DFT results

## monoclinic Ga$_{2}$O$_{3}$, iron–tin defect pair (Fe$_{\mathrm{Ga}}$–Sn$_{\mathrm{Ga}}$), charge +1, spin 5/2, on the Ga site with 6 O at a mean 2.00 Å and the Ga site with 6 O at a mean 2.00 Å, about C1 symmetry, nucleus: Ga with 4 O at 1.83 to 1.86 Å, 3.26 Å from the atom with the most spin
DD-PBE0 on HSE06 geometries results
⁶⁹Ga quadrupolar coupling constant C$_{Q}$: 14.3 MHz
integrated spin magnetization in the atom's Voronoi volume: 0.005 electrons

## wurtzite GaN, manganese–vacancy defect pair (Mn$_{\mathrm{Ga}}$–V$_{\mathrm{N}}$), charge +1, spin 2, about Cs symmetry, nucleus: Ga with 3 N at 1.93 to 1.95 Å, 3.26 Å from the atom with the most spin, mean of 2 alike
r²SCAN on HSE06 geometries results
⁶⁹Ga quadrupolar coupling constant C$_{Q}$: 40.0 MHz
integrated spin magnetization in the atom's Voronoi volume: 0.029 electrons